Task: estimate the DFT-r2SCAN result for an In atom (with a share of the trapped electrons; neighbours O at 2.15, 2.17, 2.20, 2.21 and 2.39 Å; nearest metal In at 2.87 Å; 6.51 Å from the defect) at interstitial H (charge -1; as a hydroxyl; nearest metals Ga at 2.4 Å, Ga at 2.4 Å, In at 3.0 Å, In at 3.0 Å and Zn at 3.3 Å) in a-In–Ga–Zn–O with cation ratio In:Ga:Zn = 3:1:1 (remark: not checked against measurements; a learned potential made the glass; metals trap two of the electrons, and in HSE06 such forms are almost never as stable as charge +1; includes a lasting rearrangement of the glass; without the cell's charged background, about 0.2 eV higher per unit of positive charge; with the core hole its sign may differ).
Answer: In 1s binding energy shift in the initial-state approximation, relative to the In mean in the pristine film 0.11 eV and defect-induced initial-state shift in the In 1s binding energy of the same atom 0.55 eV

Task: estimate the DFT-r2SCAN result for an In atom (bonded to 5 O; to 4 O without the defect; 2.89 Å from the defect) at interstitial H (charge -1; as a hydroxyl; nearest metals In at 2.4 Å, In at 2.6 Å, In at 2.6 Å, In at 2.9 Å and In at 2.9 Å) in a-In2O3 (remark: not checked against measurements; a learned potential made the glass; it may ionize in a larger cell; metals trap two of the electrons, and in HSE06 such forms are almost never as stable as charge +1; includes a lasting rearrangement of the glass; without the cell's charged background, about 0.2 eV higher per unit of positive charge; with the core hole its sign may differ).
Answer: In 1s binding energy shift in the initial-state approximation, relative to the In mean in the pristine film 0.37 eV and defect-induced initial-state shift in the In 1s binding energy of the same atom 0.01 eV

Task: estimate the DFT-r2SCAN result for an In atom (bonded to 6 O; 2.61 Å from the defect) at interstitial H (charge +1; as a hydroxyl; nearest metals In at 2.6 Å, In at 2.7 Å, In at 2.8 Å, In at 2.9 Å and In at 3.0 Å) in amorphous InZnO_x (In/Zn = 5/1) (remark: not checked against measurements; a learned potential made the glass; without the cell's charged background, about 0.2 eV higher per unit of positive charge; with the core hole its sign may differ).
Answer: In 1s binding energy shift in the initial-state approximation, relative to the In mean in the pristine film 0.48 eV and defect-induced initial-state shift in the In 1s binding energy of the same atom 0.22 eV

Task: estimate the DFT-r2SCAN result for an In atom (with a share of the trapped electrons; neighbours O at 2.21, 2.22, 2.25 and 2.36 Å; nearest metal Zn at 2.72 Å; 1.84 Å from the defect) at an O vacancy with one H 3.8 Å away (charge -1; as H on metal; the missing O was bonded to 3 In and 1 Zn; the metals nearest to the vacant site are Zn at 1.8 Å, In at 1.8 Å, In at 2.2 Å, Zn at 2.9 Å and In at 3.2 Å) in amorphous InZnO_x (In/Zn = 2/1) (remark: not checked against measurements; a learned potential made the glass; it may ionize in a larger cell; metals trap two of the electrons, and in HSE06 such forms are almost never as stable as charge +1; without the cell's charged background, about 0.2 eV higher per unit of positive charge; with the core hole its sign may differ).
Answer: In 1s binding energy shift in the initial-state approximation, relative to the In mean in the pristine film 0.42 eV and defect-induced initial-state shift in the In 1s binding energy of the same atom 0.13 eV

Q: What does DFT-r2SCAN give for an In atom (bonded to 6 O; 2.63 Å from the defect) at interstitial H (charge +1; as a hydroxyl; nearest metals Ga at 2.4 Å, In at 2.6 Å, In at 2.7 Å, In at 3.4 Å and In at 3.6 Å) in amorphous InGaO_x (In/Ga = 3/1) (remark: not checked against measurements; a learned potential made the glass; without the cell's charged background, about 0.2 eV higher per unit of positive charge; with the core hole its sign may differ)?
A: The In 1s binding energy shift in the initial-state approximation, relative to the In mean in the pristine film is 0.05 eV and the defect-induced initial-state shift in the In 1s binding energy of the same atom is 0.47 eV.

Task: estimate the DFT-r2SCAN result for an In atom (bonded to 5 O; 3.21 Å from the defect) at an O vacancy holding two H (charge +2; as one H on metal and a hydroxyl; the missing O was bonded to 1 In and 2 Ga; nearest metals Ga at 1.8 Å, Ga at 2.0 Å, In at 2.6 Å, In at 3.3 Å and In at 3.3 Å) in amorphous In-Ga oxide (In:Ga = 2:1) (remark: not checked against measurements; a learned potential made the glass; includes a lasting rearrangement of the glass; without the cell's charged background, about 0.2 eV higher per unit of positive charge; with the core hole its sign may differ).
Answer: In 1s binding energy shift in the initial-state approximation, relative to the In mean in the pristine film 0.16 eV and defect-induced initial-state shift in the In 1s binding energy of the same atom 0.25 eV

Task: estimate the DFT-r2SCAN result for an In atom (bonded to 6 O; 2.90 Å from the defect) at interstitial H (charge +1; as a hydroxyl; nearest metals In at 2.7 Å, In at 2.7 Å, In at 2.9 Å, Zn at 3.1 Å and In at 3.1 Å) in a-In–Ga–Zn–O with cation ratio In:Ga:Zn = 10:1:1 (remark: not checked against measurements; a learned potential made the glass; without the cell's charged background, about 0.2 eV higher per unit of positive charge; with the core hole its sign may differ).
Answer: In 1s binding energy shift in the initial-state approximation, relative to the In mean in the pristine film -0.29 eV and defect-induced initial-state shift in the In 1s binding energy of the same atom 0.19 eV

Task: estimate the DFT-r2SCAN result for an In atom (bonded to 5 O; 3.36 Å from the defect) at interstitial H (charge -1; as a hydroxyl; nearest metals In at 2.6 Å, In at 2.6 Å, Ga at 2.7 Å, In at 2.7 Å and Ga at 3.0 Å) in a-In–Ga–Zn–O with cation ratio In:Ga:Zn = 3:2:1 (remark: not checked against measurements; a learned potential made the glass; it may ionize in a larger cell; metals trap two of the electrons, and in HSE06 such forms are almost never as stable as charge +1; without the cell's charged background, about 0.2 eV higher per unit of positive charge; with the core hole its sign may differ).
Answer: In 1s binding energy shift in the initial-state approximation, relative to the In mean in the pristine film 0.26 eV and defect-induced initial-state shift in the In 1s binding energy of the same atom 0.10 eV

Task: estimate the DFT-r2SCAN result for an In atom (bonded to 5 O; to 6 O without the defect; 2.55 Å from the defect) at an O vacancy (charge +2; the missing O was bonded to 1 In and 3 Zn; nearest metals Zn at 2.1 Å, Zn at 2.1 Å, In at 2.5 Å, Zn at 2.8 Å and In at 3.3 Å) in amorphous InZnO_x (In/Zn = 1/3) (remark: not checked against measurements; a learned potential made the glass; without the cell's charged background, about 0.2 eV higher per unit of positive charge; with the core hole its sign may differ).
Answer: In 1s binding energy shift in the initial-state approximation, relative to the In mean in the pristine film 0.57 eV and defect-induced initial-state shift in the In 1s binding energy of the same atom 0.36 eV

Task: estimate the DFT-r2SCAN result for an In atom (with a share of the trapped electrons; neighbours O at 2.16, 2.19 and 2.28 Å; nearest metal In at 2.95 Å; 2.47 Å from the defect) at interstitial H (charge -1; as a hydroxyl; nearest metals Zn at 2.4 Å, In at 2.5 Å, In at 2.5 Å, Ga at 2.7 Å and Ga at 2.7 Å) in amorphous In-Ga-Zn oxide (In:Ga:Zn = 2:3:1) (remark: not checked against measurements; a learned potential made the glass; metals trap two of the electrons, and in HSE06 such forms are almost never as stable as charge +1; without the cell's charged background, about 0.2 eV higher per unit of positive charge; with the core hole its sign may differ).
Answer: In 1s binding energy shift in the initial-state approximation, relative to the In mean in the pristine film 0.27 eV and defect-induced initial-state shift in the In 1s binding energy of the same atom -0.40 eV

Q: What does DFT-r2SCAN give for an In atom (neighbours O at 2.14, 2.16, 2.17, 2.22, 2.26 and 2.48 Å; nearest metal Zn at 3.18 Å) in a-In–Ga–Zn–O with cation ratio In:Ga:Zn = 4:1:1 (defect-free, melt-quenched sample 7) (remark: not checked against measurements; a learned potential made the glass)?
A: The In 1s binding energy shift in the initial-state approximation, relative to the In mean in the pristine film is 0.65 eV.

Q: What does DFT-r2SCAN give for an In atom (with a share of the trapped electrons; neighbours O at 2.09, 2.10 and 2.18 Å; nearest metal In at 2.81 Å; 2.47 Å from the defect) at an O vacancy holding one H (charge -1; as H on metal; the missing O was bonded to 3 In and 1 Zn; nearest metals Zn at 2.1 Å, In at 2.3 Å, In at 2.5 Å, In at 2.5 Å and In at 2.8 Å) in low-density amorphous InGaZnO4 (5.53 g/cm³) (remark: not checked against measurements; a learned potential made the glass; it may ionize in a larger cell; metals trap two of the electrons, and in HSE06 such forms are almost never as stable as charge +1; without the cell's charged background, about 0.2 eV higher per unit of positive charge; with the core hole its sign may differ)?
A: The In 1s binding energy shift in the initial-state approximation, relative to the In mean in the pristine film is 0.03 eV and the defect-induced initial-state shift in the In 1s binding energy of the same atom is -0.05 eV.